Relaxed structures from a DFT study of one H atom on free-standing monolayer 1H-WSe2 with one Se vacancy in the upper face

They can include metastable forms, forms that only their symmetry keeps from distorting, and reference structures, such as a clean host or a free molecule. Many lattices were held, and may come from another functional. Learned potentials proposed many of the starting structures, and made any amorphous part.

A sheet (1 H, 53 Se and 27 W atoms, net moment 1 μB), relaxed in r2SCAN+rVV10:
81
Lattice="14.869 8.5846 0 -14.869 8.5846 0 0 0 17" pbc="T T F"
Se 0.01 0.013 6.756
Se 1.662 2.9 6.817
Se -11.531 8.584 6.815
Se -1.664 2.827 6.884
Se -4.961 2.863 6.916
Se 4.96 2.87 6.885
Se -6.609 5.72 6.92
Se -3.306 5.709 6.92
Se -0.01 5.724 6.903
Se 3.301 5.74 6.899
Se 6.598 5.733 6.905
Se 9.894 5.72 6.89
Se -8.252 8.583 6.9
Se -4.954 8.577 6.923
Se -1.656 8.584 6.922
Se 1.643 8.595 6.92
Se 4.945 8.6 6.922
Se 8.252 8.596 6.912
Se 11.557 8.599 6.86
Se -6.61 11.442 6.905
Se -3.304 11.444 6.913
Se -0.007 11.453 6.916
Se 3.285 11.461 6.92
Se 6.6 11.453 6.921
Se -1.649 14.306 6.86
Se 1.61 14.325 6.881
Se 4.948 14.308 6.902
W 1.66 0.961 8.406
W 0.005 3.778 8.528
W 3.29 3.811 8.537
W -11.6 6.711 8.526
W 11.571 6.688 8.525
W 13.261 9.432 8.495
W -9.929 9.539 8.537
W -0.074 15.364 8.493
W -3.295 3.788 8.571
W 6.604 3.819 8.559
W -8.272 6.682 8.568
W -4.956 6.667 8.585
W -1.655 6.668 8.578
W 1.646 6.674 8.568
W 4.947 6.681 8.573
W 8.256 6.682 8.564
W -6.614 9.538 8.573
W -3.305 9.541 8.583
W -0.009 9.546 8.583
W 6.604 9.546 8.582
W 9.926 9.533 8.568
W 3.291 9.554 8.585
W -4.96 12.404 8.564
W -1.655 12.428 8.568
W 1.627 12.435 8.571
W 4.941 12.412 8.577
W 8.257 12.399 8.583
H 14.514 8.388 9.489
Se -1.604 2.753 10.18
Se 1.626 2.78 10.166
Se 4.938 2.857 10.204
Se -6.622 5.726 10.241
Se -3.296 5.696 10.241
Se 0 5.678 10.215
Se 3.291 5.702 10.223
Se 6.605 5.723 10.228
Se 9.925 5.738 10.211
Se -9.957 5.755 10.214
Se -11.652 8.612 10.167
Se -8.29 8.594 10.223
Se -4.962 8.584 10.241
Se -1.655 8.579 10.244
Se 1.642 8.581 10.24
Se 4.947 8.589 10.241
Se 8.269 8.584 10.233
Se 11.618 8.564 10.204
Se 9.921 11.435 10.238
Se -6.615 11.453 10.228
Se -3.305 11.466 10.232
Se -0.011 11.471 10.237
Se 3.279 11.478 10.239
Se 6.596 11.456 10.244
Se -1.647 14.38 10.205
Se 1.577 14.416 10.18

A sheet (1 H, 53 Se and 27 W atoms, net moment 1 μB), relaxed in r2SCAN+rVV10:
81
Lattice="14.869 8.5846 0 -14.869 8.5846 0 0 0 17" pbc="T T F"
Se -0.003 0.004 6.207
Se -1.657 2.843 6.391
Se 1.65 2.828 6.415
Se -6.614 5.729 6.417
Se -3.306 5.721 6.422
Se -0.005 5.693 6.434
Se 6.608 5.729 6.403
Se 3.301 5.751 6.373
Se -11.601 8.608 6.371
Se -8.275 8.591 6.411
Se -4.958 8.584 6.427
Se -1.653 8.572 6.433
Se 1.642 8.577 6.429
Se 4.952 8.598 6.414
Se 8.262 8.594 6.404
Se 11.581 8.61 6.36
Se -9.893 11.443 6.364
Se -6.6 11.443 6.406
Se -3.295 11.442 6.415
Se -0.005 11.437 6.413
Se 3.287 11.448 6.413
Se 6.599 11.45 6.414
Se 9.901 11.45 6.402
Se -4.954 14.306 6.388
Se -1.626 14.309 6.362
Se 1.616 14.31 6.365
Se 4.947 14.309 6.394
W 3.336 3.831 7.989
W 11.595 6.696 8.018
W -13.348 9.45 7.992
W 13.32 9.468 7.97
W 3.265 15.279 8.025
W -0.007 15.393 7.965
W -3.318 3.797 8.065
W -0.004 3.75 8.091
W -8.281 6.682 8.068
W -4.96 6.673 8.086
W -1.653 6.657 8.093
W 1.651 6.653 8.08
W 4.948 6.681 8.063
W 8.272 6.682 8.058
W -9.955 9.549 8.054
W -6.62 9.542 8.077
W -3.305 9.541 8.088
W -0.005 9.539 8.088
W 3.298 9.545 8.082
W 6.611 9.541 8.075
W 9.932 9.542 8.056
W -8.262 12.395 8.055
W -4.949 12.407 8.066
W -1.64 12.42 8.064
W 1.63 12.42 8.065
W 4.939 12.409 8.069
W 8.253 12.401 8.074
Se -1.656 2.757 9.687
Se 4.921 2.866 9.706
Se -6.629 5.727 9.736
Se -3.307 5.697 9.746
Se 0.003 5.681 9.743
Se 3.3 5.683 9.719
Se 6.613 5.723 9.715
Se 9.948 5.747 9.706
Se -11.672 8.577 9.682
Se -8.302 8.595 9.725
Se -4.968 8.588 9.745
Se 1.651 8.572 9.741
Se 4.956 8.582 9.737
Se 8.284 8.583 9.725
Se 11.67 8.581 9.676
Se 9.907 11.433 9.732
Se -6.612 11.458 9.728
Se -3.294 11.473 9.735
Se -0.005 11.466 9.74
Se 3.283 11.47 9.735
Se 6.595 11.453 9.734
Se 4.911 14.33 9.713
Se -1.598 14.409 9.675
Se 1.583 14.408 9.678
Se -1.655 8.577 9.75
Se 1.493 2.647 9.85
H 0.453 1.979 10.793

A sheet (1 H, 53 Se and 27 W atoms, net moment 1 μB), relaxed in r2SCAN+rVV10:
81
Lattice="14.869 8.5846 0 -14.869 8.5846 0 0 0 17" pbc="T T F"
H 0.006 15.136 5.753
Se -0.003 17.165 7.686
Se -1.667 2.833 7.857
Se 1.661 2.834 7.858
Se 4.957 2.863 7.908
Se -6.611 5.724 7.922
Se -3.309 5.715 7.915
Se -0.002 5.723 7.897
Se 3.303 5.715 7.915
Se 6.606 5.724 7.921
Se 9.91 5.722 7.897
Se -11.584 8.606 7.857
Se -8.268 8.588 7.916
Se -4.959 8.584 7.928
Se -1.656 8.583 7.922
Se 1.651 8.583 7.922
Se 4.954 8.584 7.93
Se 8.262 8.589 7.915
Se 11.578 8.606 7.858
Se -6.61 11.444 7.922
Se -3.3 11.448 7.916
Se -0.003 11.441 7.908
Se 3.295 11.447 7.916
Se 6.604 11.444 7.922
Se 9.906 11.447 7.908
Se -1.624 14.312 7.859
Se 1.618 14.312 7.86
Se 4.954 14.307 7.897
W 1.533 0.884 9.453
W -0.003 3.773 9.518
W -11.603 6.697 9.52
W 11.597 6.698 9.52
W 13.33 9.468 9.453
W -0.003 15.398 9.456
W -3.295 3.788 9.56
W 3.29 3.788 9.56
W 6.603 3.813 9.58
W -8.276 6.68 9.574
W -4.955 6.67 9.586
W -1.652 6.662 9.573
W 1.647 6.662 9.573
W 4.95 6.669 9.586
W 8.271 6.68 9.574
W -9.944 9.541 9.56
W -6.618 9.537 9.586
W -3.304 9.544 9.586
W -0.002 9.541 9.58
W 3.297 9.544 9.586
W 6.613 9.538 9.586
W 9.937 9.541 9.561
W -4.949 12.408 9.574
W -1.638 12.422 9.561
W 1.632 12.421 9.561
W 4.944 12.408 9.574
W 8.26 12.397 9.58
Se -1.596 2.75 11.17
Se 1.59 2.75 11.169
Se 4.935 2.85 11.233
Se -6.621 5.723 11.241
Se -3.292 5.691 11.235
Se -0.003 5.669 11.214
Se 3.287 5.692 11.236
Se 6.616 5.724 11.241
Se 9.955 5.748 11.214
Se -11.691 8.587 11.171
Se -8.296 8.586 11.235
Se -4.959 8.584 11.247
Se -1.651 8.574 11.24
Se 1.646 8.574 11.241
Se 4.953 8.584 11.247
Se 8.291 8.586 11.236
Se 11.685 8.587 11.171
Se 9.928 11.435 11.233
Se -6.605 11.453 11.241
Se -3.288 11.473 11.236
Se -0.003 11.466 11.234
Se 3.283 11.473 11.236
Se 6.599 11.453 11.241
Se 4.908 14.333 11.214
Se -1.59 14.412 11.172
Se 1.585 14.412 11.172

A sheet (1 H, 53 Se and 27 W atoms, net moment 1 μB), relaxed in r2SCAN+rVV10:
81
Lattice="14.869 8.5846 0 -14.869 8.5846 0 0 0 17" pbc="T T F"
H 0.067 0.04 6.085
Se -1.685 2.921 7.471
Se 1.664 2.854 7.524
Se -11.565 8.6 7.524
Se 11.531 8.592 7.5
Se -1.662 14.276 7.501
Se 1.687 14.25 7.472
Se -4.97 2.871 7.566
Se 4.956 2.862 7.587
Se -9.898 5.716 7.561
Se -6.611 5.73 7.58
Se -3.32 5.746 7.57
Se 0 5.739 7.562
Se 3.307 5.717 7.582
Se 6.606 5.718 7.592
Se 9.908 5.721 7.569
Se -8.264 8.592 7.582
Se -4.966 8.594 7.595
Se -1.659 8.591 7.58
Se 1.656 8.58 7.58
Se 4.958 8.572 7.595
Se 8.25 8.582 7.574
Se 14.839 8.569 7.586
Se -6.615 11.447 7.592
Se -3.313 11.439 7.574
Se 0.001 11.43 7.566
Se 3.316 11.422 7.57
Se 6.61 11.438 7.579
W 1.591 0.918 9.142
W -1.649 1.032 9.088
W 0.07 15.229 9.089
W -6.612 3.82 9.238
W -3.293 3.82 9.211
W -0.017 3.788 9.179
W 3.283 3.798 9.233
W -8.266 6.682 9.239
W -4.963 6.68 9.249
W -1.658 6.677 9.232
W 1.653 6.67 9.239
W 8.267 6.68 9.242
W 11.598 6.698 9.184
W -9.939 9.53 9.233
W -3.304 9.546 9.25
W 0.002 9.534 9.238
W 3.303 9.532 9.249
W 6.614 9.536 9.25
W 9.923 9.538 9.211
W -4.951 12.404 9.242
W -1.648 12.41 9.212
W 1.661 12.408 9.211
W 4.953 12.395 9.232
W 3.273 15.262 9.179
W 6.604 3.813 9.255
W 4.952 6.664 9.257
W -6.622 9.542 9.256
Se 1.581 2.773 10.849
Se -11.676 8.568 10.849
Se 11.672 8.613 10.821
Se -1.574 14.388 10.822
Se -1.618 2.81 10.855
Se 4.93 2.847 10.902
Se -4.939 2.856 10.88
Se -6.619 5.724 10.907
Se -3.3 5.709 10.896
Se -0.006 5.685 10.871
Se 3.287 5.697 10.908
Se 6.617 5.723 10.915
Se 9.958 5.75 10.878
Se -8.292 8.583 10.908
Se -4.96 8.589 10.914
Se -1.649 8.581 10.904
Se 1.647 8.576 10.907
Se 4.958 8.58 10.913
Se 8.29 8.59 10.9
Se -6.605 11.455 10.915
Se -3.286 11.47 10.901
Se 0.004 11.464 10.88
Se 3.294 11.458 10.896
Se 6.606 11.451 10.904
Se 4.92 14.322 10.871
Se 1.625 14.364 10.855

A sheet (1 H, 53 Se and 27 W atoms, net moment 1 μB), relaxed in r2SCAN+rVV10:
81
Lattice="14.869 8.5846 0 -14.869 8.5846 0 0 0 17" pbc="T T F"
H -0.001 1.31 6.13
Se 0 0.099 7.137
Se -4.967 2.873 7.518
Se -1.678 2.866 7.455
Se 1.679 2.868 7.458
Se 4.965 2.872 7.519
Se -6.613 5.731 7.54
Se -3.312 5.732 7.528
Se -0.001 5.746 7.503
Se 3.309 5.732 7.528
Se 6.61 5.731 7.54
Se 9.919 5.725 7.519
Se -11.576 8.602 7.463
Se -8.264 8.593 7.531
Se -1.656 8.595 7.546
Se 1.653 8.594 7.546
Se 8.262 8.593 7.531
Se 11.574 8.602 7.462
Se -0.001 11.445 7.545
Se -6.604 11.451 7.544
Se -3.294 11.455 7.544
Se 3.292 11.455 7.544
Se 6.602 11.451 7.544
Se -1.599 14.32 7.509
Se 1.597 14.32 7.51
Se 4.948 14.309 7.52
Se -4.958 8.593 7.551
Se 4.956 8.593 7.551
W -1.504 0.899 9.017
W 1.502 0.9 9.018
W -0.001 3.79 9.112
W -3.26 15.284 9.139
W 3.259 15.284 9.14
W -0.002 15.399 9.142
W -6.607 3.82 9.198
W -3.3 3.802 9.17
W 3.298 3.802 9.17
W 6.606 3.82 9.198
W -8.278 6.686 9.192
W -4.956 6.677 9.205
W -1.651 6.669 9.19
W 1.649 6.669 9.19
W 4.954 6.677 9.205
W 8.276 6.686 9.191
W -9.944 9.549 9.168
W -6.62 9.544 9.206
W -3.304 9.549 9.212
W -0.002 9.542 9.21
W 3.302 9.549 9.212
W 6.618 9.544 9.206
W 9.942 9.549 9.168
W -4.946 12.414 9.199
W -1.638 12.42 9.2
W 1.636 12.419 9.201
W 4.943 12.414 9.2
Se -1.586 2.748 10.758
Se 1.584 2.749 10.759
Se -4.935 2.854 10.845
Se 4.933 2.854 10.846
Se -0.002 5.669 10.824
Se -9.962 5.759 10.835
Se 9.96 5.76 10.834
Se -11.713 8.609 10.762
Se 11.711 8.609 10.761
Se -1.601 14.402 10.819
Se 1.598 14.402 10.819
Se -6.622 5.729 10.859
Se -3.291 5.696 10.852
Se 3.289 5.697 10.852
Se 6.62 5.73 10.859
Se -8.304 8.594 10.851
Se -4.963 8.587 10.869
Se -1.653 8.573 10.865
Se 1.65 8.573 10.865
Se 4.961 8.587 10.869
Se 8.302 8.594 10.851
Se -6.607 11.459 10.862
Se -3.294 11.471 10.868
Se -0.001 11.461 10.87
Se 3.291 11.471 10.868
Se 6.605 11.459 10.862

A sheet (1 H, 53 Se and 27 W atoms, net moment 1 μB), relaxed in r2SCAN+rVV10:
81
Lattice="14.869 8.5846 0 -14.869 8.5846 0 0 0 17" pbc="T T F"
Se -0.012 17.16 6.733
Se 1.661 14.281 6.849
Se 1.657 2.833 6.895
Se -4.962 2.864 6.923
Se -1.67 2.879 6.852
Se 4.95 2.858 6.942
Se -9.906 5.721 6.918
Se -6.611 5.728 6.937
Se -3.313 5.729 6.931
Se 0.001 5.732 6.917
Se 3.305 5.71 6.941
Se 6.608 5.719 6.948
Se 9.914 5.725 6.924
Se -11.591 8.604 6.898
Se -8.274 8.592 6.941
Se -4.964 8.591 6.948
Se -1.657 8.589 6.935
Se 1.656 8.581 6.935
Se 4.96 8.576 6.948
Se 8.264 8.583 6.933
Se 11.569 8.597 6.879
Se -6.614 11.448 6.948
Se -3.306 11.448 6.932
Se -0.001 11.439 6.92
Se 3.307 11.436 6.929
Se 6.611 11.44 6.936
Se -1.645 14.301 6.873
W 1.528 0.893 8.51
W -1.564 0.98 8.465
W -0.014 3.787 8.543
W 11.6 6.696 8.548
W 0.058 15.315 8.458
W 3.27 15.264 8.543
W -6.607 3.817 8.595
W -3.29 3.802 8.575
W 3.283 3.789 8.594
W 6.6 3.811 8.61
W -8.27 6.679 8.595
W -4.96 6.677 8.602
W -1.653 6.673 8.588
W 1.649 6.669 8.594
W 4.953 6.666 8.609
W 8.272 6.679 8.598
W -9.947 9.535 8.595
W -6.621 9.541 8.609
W -3.303 9.547 8.602
W 0.001 9.54 8.593
W 3.303 9.537 8.601
W 6.617 9.536 8.603
W 9.935 9.542 8.576
W -4.949 12.409 8.597
W -1.639 12.417 8.573
W 1.647 12.418 8.572
W 4.952 12.402 8.589
H 14.846 8.571 9.384
Se -1.61 2.801 10.214
Se 1.584 2.775 10.209
Se -4.939 2.854 10.245
Se -3.296 5.704 10.25
Se -0.005 5.686 10.233
Se 9.958 5.749 10.24
Se -11.681 8.573 10.205
Se 11.681 8.611 10.182
Se 0.002 11.464 10.242
Se 3.291 11.463 10.248
Se 4.919 14.323 10.234
Se -1.573 14.391 10.182
Se 1.615 14.373 10.209
Se 4.931 2.848 10.265
Se -6.617 5.723 10.261
Se 3.287 5.699 10.261
Se 6.617 5.724 10.267
Se -8.292 8.583 10.262
Se -4.958 8.588 10.266
Se -1.649 8.581 10.256
Se 1.648 8.579 10.259
Se 4.958 8.583 10.265
Se 8.293 8.589 10.256
Se -6.604 11.454 10.267
Se -3.284 11.472 10.254
Se 6.606 11.451 10.257

A sheet (1 H, 53 Se and 27 W atoms, net moment 1 μB), relaxed in r2SCAN+rVV10:
81
Lattice="14.869 8.5846 0 -14.869 8.5846 0 0 0 17" pbc="T T F"
Se -0.019 0.146 6.69
H -0.03 15.564 6.662
Se -1.685 2.904 6.902
Se 1.67 2.861 6.936
Se -11.582 8.611 6.937
Se 11.559 8.609 6.92
Se -1.723 14.249 6.893
Se 1.738 14.229 6.88
Se -4.967 2.87 6.987
Se 4.957 2.863 6.999
Se -9.877 5.713 6.968
Se -6.603 5.726 7.008
Se -3.315 5.734 6.998
Se 0.001 5.743 6.973
Se 3.308 5.716 7.005
Se 6.601 5.718 7.016
Se 9.886 5.718 6.973
Se -8.267 8.589 7.002
Se -4.968 8.585 7.017
Se -1.66 8.584 7
Se 1.66 8.577 7.001
Se 4.964 8.571 7.018
Se 8.258 8.584 6.998
Se -6.62 11.442 7.013
Se -3.323 11.428 6.987
Se 0.002 11.419 6.962
Se 3.328 11.415 6.985
Se 6.618 11.436 7.006
W 0.051 15.323 8.423
W 1.491 0.906 8.524
W -1.534 0.981 8.488
W -3.296 3.804 8.637
W -0.011 3.797 8.591
W 3.289 3.791 8.65
W 11.583 6.696 8.578
W -9.946 9.538 8.642
W 9.936 9.544 8.63
W -1.642 12.404 8.609
W 1.653 12.398 8.609
W 3.29 15.263 8.575
W -6.604 3.815 8.666
W 6.599 3.811 8.676
W -8.266 6.679 8.66
W -4.956 6.676 8.676
W -1.652 6.671 8.655
W 1.649 6.667 8.658
W 4.951 6.665 8.68
W 8.267 6.678 8.661
W -6.623 9.537 8.678
W -3.307 9.541 8.669
W 0.001 9.538 8.652
W 3.308 9.532 8.669
W 6.619 9.533 8.675
W -4.954 12.408 8.656
W 4.958 12.401 8.651
Se -11.72 8.579 10.227
Se 11.716 8.608 10.211
Se -1.559 14.414 10.183
Se 1.596 14.392 10.204
Se -4.933 2.848 10.312
Se -1.593 2.778 10.256
Se 1.569 2.752 10.252
Se -6.616 5.723 10.331
Se -3.291 5.699 10.32
Se -0.004 5.679 10.295
Se 3.283 5.691 10.328
Se 6.616 5.722 10.336
Se 9.963 5.753 10.292
Se -8.304 8.584 10.325
Se -4.959 8.588 10.338
Se -1.647 8.581 10.321
Se 1.645 8.578 10.323
Se 4.959 8.581 10.338
Se 8.303 8.588 10.321
Se -9.942 11.426 10.324
Se -6.604 11.454 10.332
Se -3.279 11.478 10.309
Se 0.002 11.473 10.288
Se 3.288 11.467 10.307
Se 6.606 11.451 10.327
Se 4.914 14.329 10.289

A sheet (1 H, 53 Se and 27 W atoms, net moment 1 μB), relaxed in r2SCAN+rVV10:
81
Lattice="14.869 8.5846 0 -14.869 8.5846 0 0 0 17" pbc="T T F"
H -0.036 16.146 6.028
Se 0 17.132 7.342
Se -1.67 2.833 7.568
Se 1.669 2.832 7.57
Se -6.609 5.719 7.646
Se -3.308 5.711 7.636
Se -0.001 5.713 7.618
Se 3.307 5.711 7.636
Se 6.607 5.719 7.647
Se -11.562 8.606 7.586
Se -8.257 8.581 7.638
Se -1.654 8.575 7.645
Se 1.652 8.576 7.645
Se 8.255 8.582 7.637
Se 11.56 8.604 7.582
Se -9.902 11.442 7.632
Se -6.606 11.438 7.647
Se -3.298 11.441 7.639
Se -0.001 11.433 7.628
Se 3.297 11.441 7.639
Se 6.604 11.439 7.646
Se 9.901 11.442 7.63
Se -4.961 14.3 7.62
Se -1.625 14.303 7.581
Se 1.624 14.303 7.581
Se 4.959 14.301 7.62
Se -4.955 8.577 7.654
Se 4.953 8.578 7.654
W 1.533 0.885 9.167
W 0 3.758 9.233
W 13.334 9.467 9.161
W -3.273 15.274 9.239
W 3.271 15.275 9.241
W -0.001 15.406 9.173
W -3.296 3.783 9.278
W 3.295 3.784 9.28
W -8.272 6.675 9.299
W -4.952 6.663 9.31
W -1.65 6.653 9.295
W 1.648 6.654 9.295
W 4.951 6.664 9.31
W 8.271 6.676 9.298
W -9.925 9.536 9.286
W -6.613 9.531 9.312
W -3.299 9.537 9.31
W -0.001 9.534 9.303
W 3.298 9.538 9.309
W 6.612 9.532 9.311
W 9.925 9.536 9.284
W -8.261 12.393 9.305
W -4.946 12.404 9.297
W -1.634 12.415 9.283
W 1.632 12.415 9.282
W 4.945 12.404 9.297
W 8.26 12.393 9.304
Se -1.597 2.733 10.882
Se 1.596 2.736 10.885
Se -0.001 5.653 10.932
Se -11.685 8.585 10.884
Se 11.685 8.585 10.881
Se -4.911 14.329 10.938
Se 4.91 14.328 10.938
Se -1.585 14.409 10.89
Se 1.583 14.409 10.89
Se -6.618 5.717 10.966
Se -3.289 5.683 10.957
Se 3.288 5.684 10.958
Se 6.617 5.719 10.966
Se -8.288 8.579 10.965
Se -4.953 8.577 10.972
Se -1.647 8.565 10.963
Se 1.646 8.566 10.963
Se 4.952 8.578 10.971
Se 8.287 8.58 10.963
Se -9.93 11.431 10.957
Se -6.6 11.448 10.966
Se 6.599 11.449 10.965
Se 9.929 11.43 10.955
Se -3.284 11.468 10.959
Se -0.001 11.461 10.957
Se 3.283 11.468 10.958
